Calculated properties

We ran PBEsol on r²SCAN+rVV10 geometries on anatase TiO2:Te (4 Te_Ti per 8 f.u.) (P1, one SQS, σ_ij = 0, ideal anatase frame with a ≤ b) (remark: not checked against measurements; the anatase cell is partly reconstructed; functionals give different forms of the anatase cell) and found that its a-axis Born effective charge averaged over the Te atoms is 4.99 e, its average Te Born charge Z* parallel to b is 4.01 e, its mean Te Born charge Z* parallel to the c axis is 5.26 e, its a-axis Born effective charge averaged over the Ti atoms is 5.94 e, its average Ti Born charge Z* parallel to b is 5.79 e and its mean Ti Born charge Z* parallel to the c axis is 5.54 e.